Computed values

Calculations on the tetragonal TaNb8 (110) surface [I4/mmm] with r2SCAN meta-GGA (remark: on (110), with the saddle 0.51 eV below the gas) yield a barrier to splitting gaseous H2O in r2SCAN of 0.00 eV.
Calculations on the monoclinic Hf2Ti2C3 (31-1) surface [C2/m] with r2SCAN meta-GGA (remark: on (31−1), with the saddle 0.55 eV below the gas) yield a barrier to splitting gaseous H2O in r2SCAN of 0.00 eV.
With r2SCAN meta-GGA, we obtain for the (131) surface of HfPd5 [Cmmm] (remark: on (131), with the saddle 0.71 eV below the gas) a barrier to splitting gaseous H2O in r2SCAN of 0.00 eV.
With r2SCAN meta-GGA, we obtain for the CrB-type MnB (010) surface (remark: on (010), O next to Mn, H to B and Mn) a barrier to splitting gaseous H2O in r2SCAN of 0.41 eV, a barrier to splitting adsorbed H2O in r2SCAN of 0.84 eV and a transition-state energy for splitting H2O in r2SCAN of 0.413 eV.
With the study of a molecule's splitting in DFT (r²SCAN, on a path from the gas that only a learned potential relaxed), we obtain for the rhombohedral Zr3N2 (0001) surface [R-3m] (remark: on (0001)) a barrier to splitting gaseous H2O in r2SCAN of 0.00 eV.
Calculations on the rhombohedral Ru4Ir3 (0001) surface [R-3m] with r2SCAN meta-GGA (remark: on the Ru side of (0001), next to Ru) yield a barrier to splitting gaseous H2O in r2SCAN of 0.34 eV, a barrier to splitting adsorbed H2O in r2SCAN of 0.83 eV, a transition-state energy for splitting H2O in r2SCAN of 0.341 eV and an energy of H2O's fragments side by side in r2SCAN of -0.83 eV.
Calculations on the orthorhombic Mn5Ge (010) surface [Cmmm] with r2SCAN meta-GGA (remark: on the Mn side of (010), with the saddle 0.22 eV below the gas) yield a barrier to splitting gaseous H2O in r2SCAN of 0.00 eV.
Calculations on the tetragonal TmFe2B2 (001) surface [I4/mmm] with the study of a molecule's splitting in DFT (r²SCAN, on a path from the gas that only a learned potential relaxed) (remark: on (001)) yield a barrier to splitting gaseous H2O in r2SCAN of 0.00 eV.
With r2SCAN meta-GGA, we obtain for the (114) surface of Pt4Cu3Ge [I4/mmm] (remark: on (114), O next to Cu, H to Pt) a barrier to splitting gaseous H2O in r2SCAN of 0.37 eV, a barrier to splitting adsorbed H2O in r2SCAN of 0.82 eV and a transition-state energy for splitting H2O in r2SCAN of 0.37 eV.
With r2SCAN meta-GGA, we obtain for the (101) surface of YRuB2 [Pnma] (remark: on (101), with the saddle 0.81 eV below the gas) a barrier to splitting gaseous H2O in r2SCAN of 0.00 eV.
With r2SCAN meta-GGA, we obtain for the (100) surface of V2Sb [I4/mmm] (remark: on (100), with the saddle 1.05 eV below the gas) a barrier to splitting gaseous H2O in r2SCAN of 0.00 eV.
Calculations on the hexagonal TiVB4 (10-12) surface [P6/mmm] with r2SCAN meta-GGA (remark: on (10−12), with the saddle 0.13 eV below the gas) yield a barrier to splitting gaseous H2O in r2SCAN of 0.00 eV.
With r2SCAN meta-GGA, we obtain for the orthorhombic Dy2ThGa4 (001) surface [Immm] (remark: on (001), with the saddle 0.55 eV below the gas) a barrier to splitting gaseous H2O in r2SCAN of 0.00 eV.
With r2SCAN meta-GGA, we obtain for the cubic Fe3Ni12Ge (111) surface [Im-3m] (remark: on (111), O next to Fe, H to Fe and Ni) a barrier to splitting gaseous H2O in r2SCAN of 0.29 eV, a barrier to splitting adsorbed H2O in r2SCAN of 0.82 eV and a transition-state energy for splitting H2O in r2SCAN of 0.295 eV.
With r2SCAN meta-GGA, we obtain for the hexagonal HgTi3N2 (0001) surface [P6_3/mmc] (remark: on (0001), with the saddle 0.20 eV below the gas) a barrier to splitting gaseous H2O in r2SCAN of 0.00 eV.
With r2SCAN meta-GGA, we obtain for the tetragonal Ti2NbTl (001) surface [P4/mmm] (remark: on the Ti side of (001), with the saddle 0.71 eV below the gas) a barrier to splitting gaseous H2O in r2SCAN of 0.00 eV.